(101)-oriented α-cristobalite SiO₂ with a single-silanol surface concentration of 4.9 × 10¹⁴ cm⁻², adsorbed product of the step O-Hf(NEtMe)3* + H2Se → O-Hf(NEtMe)2(SeH)* + HNEtMe (earlier: Hf(NEtMe)4 binds at O-H and loses NEtMe as HNEtMe), at a coverage of 0.61/nm² by r²SCAN on r²SCAN+rVV10 geometries (remark: the product may have lower forms) => adsorbate-induced vacuum level shift relative to the adsorbate-free surface -0.12 eV